Simulation summary

With HSE06, as a correction to r²SCAN, we obtain for the (01-12) surface of BaMgO2 [P3121] an ionisation energy by HSE06 of 5.88 eV and an electron affinity by HSE06 of 1.17 eV.